extra Ge atom in phosphosilicate glass with one P to eight Si, charge state +3, E_F at midgap, averaged over the lowest-energy site of each cell
functional: HSE06 on r²SCAN geometries
remark: not checked against measurements; the glass is a bond-switching model
solution energy relative to a free germanium atom: 2.67 eV

In on Hf's site near the interface of amorphous HfO2 on amorphous InGaZnO4, 0.4 Å into the amorphous HfO2 from interface 1, at a site bonded to 6 O
functional: DFT-HSE06
remark: one site in one model; includes a wider rearrangement of the stack; involves a charge at which the stack's own anions bond to each other; not converged with the cell's size; this method missed its lab check
Hubbard U of the defect level, U_eff, with q = 0 as the middle charge state: -0.84 eV

clean (111) surface of rhodium, band of the O-C stretch of CH3 bonded to O (one mode per cell) at the reacting site before the step OMe* + H* → MeOH (earlier: MeOH dissociates at a bond to H), in-plane cell area of 1.0 nm²
functional: DFT-PBEsol
remark: not checked against measurements
IR band intensity per simulation cell (electric field along the surface normal): 47 km/mol

P_Ge–H complex near the Ge(001)/GeO2 interface, d_int = 3.6 Å (in Ge, from interface #1)
functional: TASK
remark: one site in one model; shallow levels aren't counted
q for all E_F within the Ge band gap: 0.00 e

CaMgSi2O6 in the amorphous state, reaction Ca-O + H2 → Ca-H + H-O of one molecule with one Ca-O bond, at one 2.24 Å bond picked for a low transition state, with the attacked Ca bonded to 5 O, and the leaving O to 1 Si, 1 Mg and 1 Ca at angles of 99° and 107° to the bond, at the transition state
functional: r²SCAN+rVV10
remark: a learned potential made the glass; other bonds change too; the attacked bond doesn't fully break
imaginary wavenumber ν̃‡ with the spectator glass atoms fixed: 273 cm-1
distance between the attacked Ca and the leaving O: 2.47 Å
distance between the attacked Ca and the attacking H of the molecule: 2.16 Å
distance between the molecule's attacking and transferred hydrogen atoms: 1.37 Å
O(leaving)–H(transferred) distance: 1.05 Å

gaseous CoCp(PH3), name: (cyclopentadienyl)(phosphine)cobalt
functional: binary-encounter-Bethe (BEB) theory on G0W0 levels//ωB97X-D3(BJ)
remark: not checked against measurements
electron-impact ionization rate constant (Maxwellian EEDF, T_e = 2 eV): 1.4e-15 m³/s
electron-impact ionization rate constant (Maxwellian EEDF, T_e = 3 eV): 7.5e-15 m³/s
electron-impact ionization rate constant (Maxwellian EEDF, T_e = 5 eV): 3.7e-14 m³/s
electron-impact ionization rate constant (Maxwellian EEDF, T_e = 10 eV): 1.6e-13 m³/s

AlN(0001) with H2O adsorbed on a quarter of the first-layer Al atoms and OH on all the others, C atom (bonded to 3 H and N; one of 8 alike) of intact adsorbed Hf(NMe2)4, θ = 1.00 nm⁻²
functional: r²SCAN+rVV10
remark: the slab has an unscreened polarization field; the surface is metastable, as it has a lower form; at best metastable, as a reacted form is lower
minimum C–H bond length: 1.09 Å
C-H bond length (max): 1.10 Å
bonded C–N distance: 1.46 Å
vertical offset Δz from the highest non-H atom of the pre-adsorption surface: 2.9 Å

Pt(111), with a quarter layer of O in fcc hollows (2×2), C atom (in C10H9Ru; bonded to 2 C and Ru, and to Pt of the surface) of the adsorbed product of the step RuCp2 → C10H9Ru* + H* (RuCp2 dissociates at a C-H bond of a ring), coverage 0.94 per nm²
functional: r²SCAN+rVV10
remark: the program warned about the relaxation's electronic state; the product may have lower forms
C–C bond length: 1.44 Å
bonded C–Ru distance: 2.33 Å
C–Pt bond length to the surface: 1.95 Å
vertical offset Δz from the highest non-H atom of the pre-adsorption surface: 0.9 Å

amorphous In-Ga-Zn oxide (In:Ga:Zn = 3:2:1), Ga atom (bonded to 5 O; 2.49 Å from the defect) at interstitial H (charge -1; as a hydroxyl; nearest metals Ga at 2.5 Å, In at 2.7 Å, In at 2.9 Å, In at 2.9 Å and In at 3.0 Å)
functional: DFT-r2SCAN
remark: not checked against measurements; a learned potential made the glass; it may ionize in a larger cell; metals trap two of the electrons, and in HSE06 such forms are almost never as stable as charge +1; includes a lasting rearrangement of the glass; without the cell's charged background, about 0.2 eV higher per unit of positive charge; with the core hole its sign may differ
initial-state Ga 1s core-level binding energy shift relative to the Ga average in the defect-free film: 0.08 eV
ΔE_B(Ga 1s, initial state) with respect to the same site in the defect-free cell: 0.19 eV

atomic Ta adsorbate on the Si termination of TaSi2(10-12) after preadsorption of SiCl to a surface density of 2.6 per nm², in-plane cell area 1.53 nm²
functional: rev-vdW-DF2
shortest interfacial Ta–Si bond, adsorbate Ta to surface Si: 2.46 Å
shortest bond from adsorbate Ta to surface Ta: 2.99 Å

cassiterite (SnO2), (Zn(Sn)–Ta(Sn)) defect complex, charge-state-specific ground-state geometry
functional: DFT-HSE06
remark: the supercell may bias an open shell's anisotropy; not checked against measurements
lowest of the three principal elastic dipole components, charge +1, Fermi level pinned to the VBM (positive = lattice dilation): -0.2 eV
P_2 (principal elastic dipole components ordered P_1 ≤ P_2 ≤ P_3, positive = expansive), q = +1, E_F = E_VBM: 0.5 eV
maximum principal elastic dipole, charge +1, E_F − E_VBM = 0 (positive for expansion): 3.5 eV

interstitial Si near the interface of HfO2/SiO2 on Si(001), 2.6 Å into the amorphous SiO2 from interface 1, the upper (001) face of Si against SiO2, bonded to 2 O at charge +2, bonded to 1 O + 2 Si at charge -2
functional: DFT-HSE06
remark: one site in one model; one charge is only metastable; includes a wider rearrangement of the stack; the defect moves or rebonds away from this site; this method missed its lab check; includes rebonding
mass-weighted displacement ΔQ between charge states 0 and -1: 24.4 amu^½ Å

single Co adatom on monolayer h-BN under 1.5% of biaxial tension
functional: transition-state theory on HSE06//r²SCAN+rVV10 with r²SCAN+rVV10's prefactor
remark: the same calculation in r2SCAN+rVV10 missed its lab check on barriers; only a scale, as the barrier is under 3 kT
site-to-site jump frequency per path along the easiest direction at 25 °C: 1.2e+12 s⁻¹
site-to-site jump frequency per path along the easiest direction at 100 °C: 1.5e+12 s⁻¹
site-to-site jump frequency per path along the easiest direction at 250 °C: 1.9e+12 s⁻¹
site-to-site jump frequency per path along the easiest direction at 400 °C: 2.2e+12 s⁻¹

AlSb, Ti(Al) center, defect conc. 1E20/cm3, q = -1, 2 unpaired e⁻, excl. free-carrier scattering
functional: r²SCAN + T-matrix and Boltzmann transport
remark: this method missed its lab check on dopants that give free carriers; leaves out scattering by the defect's spin or reorientation
phonon thermal conductivity at 300 K with the defect's mass mismatch but unchanged force constants: 57.7 W/mK

F-decorated α-quartz SiO2(0001), 9.7 F per nm², etch step (*O)SiF3 + F(g) → *O• + SiF4(g) (F• breaking the last Si-O back bond, from the Si side; once the site has reacted with 1 HF), surface area of 1.44 nm² per cell
functional: HSE06-D3(BJ)//r²SCAN+rVV10 with a ωB97M-V cluster correction
remark: r2SCAN+rVV10 missed its lab check on barriers; semilocal DFT tends to lower or remove radicals' barriers
intrinsic activation energy (relative to the adsorbed reactant): 0.51 eV
apparent activation barrier relative to the separated reactants: 0.49 eV
reverse reaction barrier with the products still adsorbed: 1.39 eV
maximum energy climb along the path through desorption, from any state to a later one: 0.51 eV

CdTe, Ti(i) center
functional: DFT-HSE06
nearest-neighbour Ti–Te distance, charge state +3: 2.72 Å
nearest-neighbour Ti–Te distance, charge state +2: 3.09 Å
nearest-neighbour Ti–Cd distance, charge state +1: 3.00 Å

(2×2)-O_fcc/Ir(111) at θ_O = 0.25, Cl atom (in Cl3MoO; bonded to Mo; one of 2 alike) of reacted MoOCl4 (split into Cl3MoO (on Ir and O) and Cl (on Ir)), θ = 0.98 nm⁻²
functional: r²SCAN on r²SCAN+rVV10 geometries
remark: other products may be lower
Cl Bader charge (ground state): -0.45 e
net Bader charge of the core-ionized chlorine atom, core-hole charge included: 0.06 e
Bader electron gain ΔN of the adsorbate in response to core ionization (overestimates the transferred charge): 0.79
range of initial-state Cl 2p3/2 core-level shifts among like atoms (max − min): 0.13 eV

loss of one H atom from adsorbed CH3OH to the surface, forming CH2OH* and H*, on Al-terminated NiAl(100)
functional: r²SCAN+rVV10//rev-vdW-DF2
remark: the same calculation in rev-vdW-DF2 missed its lab check
forward activation barrier from the adsorbed reactant: 1.24 eV
transition-state energy relative to the gas-phase reactant: 0.08 eV

GaN, (H(i)–Al(Ga)) defect complex, total spin moment of 1 μB in the 0 charge state and 0 μB in the -1 charge state
functional: DFT-HSE06
remark: one charge is never the lowest (negative U); the pair isn't bound at some charges
mass-weighted displacement ΔQ between charge states 0 and -1: 1.98 amu^½ Å
maximum atomic displacement between charge states 0 and -1: 0.22 Å

reaction Ni(acac)2(g) + CH3CH(CH3)OH(g) → Ni(s) + 2 Hacac(g) + CH3C(CH3)O(g), Hacac: acetylacetone (enol), acac: acetylacetonate
functional: RPBE//rev-vdW-DF2
remark: this method missed its lab check, putting depositions too far uphill
electronic energy of reaction: -0.04 eV
free energy of reaction, ΔG_r, at 200 °C and a partial pressure of 1 bar for each gas: -1.14 eV
free energy of reaction, ΔG_r, at 300 °C and a partial pressure of 1 bar for each gas: -1.34 eV
free energy of reaction, ΔG_r, at 400 °C and a partial pressure of 1 bar for each gas: -1.54 eV

an extra Ag atom in amorphous Si4O5N2, charge +2, Fermi level at mid-gap, mean over cells' lowest sites
functional: DFT-r2SCAN
remark: not checked against measurements; a learned potential made the glass; charge or spin leaves the guest in some cells
heat of solution relative to bulk Ag: 4.80 eV
solution energy relative to a free silver atom: 1.93 eV

F-43m AlSb host with magnesium incorporated at 1.56% of the aluminum lattice positions (2.7×10²⁰ cm⁻³), periodic impurity array (q = 0), undoped r2SCAN+rVV10 latt. params., w/o SOC
functional: DFT-r2SCAN
remark: not checked against measurements
dopant-induced VB edge shift (host-core reference): 0.044 eV
Bloch character retained by the valence band edge: 95 %
VBM weight on Mg: 0.3 %
CBM energy of the doped crystal relative to the pristine CBM, after alignment at the host cores: 0.022 eV
fraction of spectral weight preserved at the conduction band edge: 99 %
Mg character of the CBM: 0.1 %

ZrB2 (space group P6/mmm), Pd migration by the vacancy mechanism, on Zr's site, paired with a vacancy of Zr, rich limits set by the pure elements or spontaneous vacancies, ignoring other compounds
functional: PBEsol on r²SCAN geometries
remark: the same calculation in r2SCAN missed its lab check; may not be converged with the cell's size; diffusion in real samples may be far faster
diffusion activation energy at the equilibrium vacancy concentration under Zr-rich conditions: 10.08 eV
diffusion activation energy at the equilibrium vacancy concentration under B-rich conditions: 6.84 eV

Hf2Si2O5N2 in the amorphous state, one Ar atom, at one cell's bottleneck, in a ring of 3 Hf, 1 Si, 3 N and 1 O atoms, centred 2.22 Å from the nearest atom of the undisturbed glass, closest contact Ar to N 2.50 Å
functional: r²SCAN+rVV10
remark: a learned potential made the glass
site-to-site jump distance across the barrier: 3.8 Å
max. net displacement of a matrix atom in the diffusion jump: 0.4 Å
single-hop migration barrier from the shallower site (coarser settings): 1.97 eV
barrier height of that single hop above the lower of its two minima, at coarser numerical settings: 2.31 eV